Simulation summary

- Si: silicon with 1 B and 3 O added, and 1 Si removed, in charge state −1, structure 88986c: PBEsol energy from the start -1.13 eV